Calculated properties

crystal  symmetry  case  method  remark  result
matlockite-type BaFCl  -  neutral interstitial Ba (Ba_i), simulation box of 24 atoms  GGA-PBEsol  -  cell spin magnetic moment 1.927 μB; maximum local spin moment 0.196 μB
(11-20)-oriented CdHgS2 surface  R3m, No. 160  8.3 Å thick film  r²SCAN  -  electron affinity χ 4.55 eV
Cu3AsS4  P-43m, No. 215  W-for-As substitution (WAs), 1/4 substitution  LDA  -  density of states N(E) averaged over approximately EF ± 0.4 eV 0.286 states/eV per atom
Sn6Ge5Si  P3m1, No. 156  -  optB86b-vdW  -  density of states N(E) averaged over approximately EF ± 0.4 eV 0.196 states/eV per atom
(11-20)-oriented MgZn2N2 surface  P-3m1, No. 164  6.6 Å thick film  GGA-PBEsol  -  electron affinity χ 3.77 eV
Ca5Ag  P4/mmm  (110) surface, 5.3 Å film  r²SCAN  -  γ_surf 0.52 J m-2
Zn2SnGeAs4  I-4  -  r²SCAN  -  enthalpy of formation -0.24 eV/atom
TiAl2  C2/m, No. 12  Pb-for-Ti substitution (PbTi), 1/18 substitution  r2SCAN+SOC  -  density of states N(E) averaged over approximately EF ± 0.4 eV 0.466 states/eV per atom
In4P3As  Pmm2, No. 25  neutral missing In atom (VIn) (next to 1 As and 3 P), relative to the pure elements, supercell of 32 atoms  GGA-PBEsol  -  defect formation energy 4.07 eV
Ba4N4ClF  C2  -  vdW-DF-C09  -  density of states N(E) averaged over approximately EF ± 0.4 eV 0.388 states/eV per atom
CdHgSeTe  Pmc21  -  r2SCAN+SOC  doubtful: it includes the strain energy of another functional's geometry  enthalpy of formation -0.44 eV/atom
In3Al2P4Sb  R3m  (11-20) surface, 8.3 Å film  GGA-PBEsol  -  ionization potential 5.14 eV